Hf2MoIr (P4/mmm, #123) / DFT (r2SCAN) / mean interband ε2 from 800 to 2500 nm: 36
vanadium monosulfide (VS) (P-6m2, #187) / DFT (r2SCAN) / states at the Fermi level: 0.72 per eV per atom
K3As (P63/mmc) / r2SCAN+rVV10 / bulk over shear modulus: 1.94 / longitudinal sound speed: 3.45 km/s / transverse sound speed: 1.91 km/s / mean sound speed: 2.12 km/s / Debye temperature: 191 K / minimum lattice thermal conductivity: 0.37 W/(m K)
HfNbSi2P2 (P4mm, #99) / DFT (r2SCAN) / formation energy: -0.8 eV per atom
Cs3AmF8 (I4/mmm, #139) / DFT (r2SCAN) / hole mass (in the ab plane): 34 m_e / hole mass (along c): 8.0 m_e
BaSrSn6 (R-3m) / DFT (r2SCAN) / unscreened plasma energy of free electrons: 3.53 eV / least unscreened plasma energy over polarisations: 2.88 eV / lowest plasmon: 11.90 eV / plasmonic quality −ε1/ε2 at 633 nm: 0.37 / sunlight absorbed by an opaque piece: 32 % / daylight through a 10 nm film: 19 %
Fr2In4O7 (P-31m) / DFT (r2SCAN) / formation energy: -1.7 eV per atom
Na3BeAlSi2O8 (P21212, #18) / r2SCAN shifted to the HSE06 gap / onset of direct absorption at 1 per μm: 7.20 eV / calculated onset above band gap: 0.98 eV / onset of direct absorption at 10 per μm: 7.83 eV / direct absorption at 589 nm: 0.00 per μm / efficiency of an ideal solar cell 0.5 μm thick by direct absorption: 0.0 %